DFT (LDA) gives Fe2BaPAs in I4mm a DOS within ~0.2 eV of E_F of 0.575 states/eV per atom.
DFT-PBE predicts that GaTiO3 in R3c has a magnetic moment per atom of 0.2 μB per atom.
DFT (LDA) gives Ta substituting for V in VCoNiSi3 in R3m (1 in 4) (remark: doubtful: it includes the strain energy of another functional's geometry) a ΔE_sub of 0.2 eV.
SevenNet-0 (machine-learned potential) gives a neutral O interstitial in Ta2LiKO6 in R3 (30-atom cell, from the pure elements) an E_f of 1.1 eV.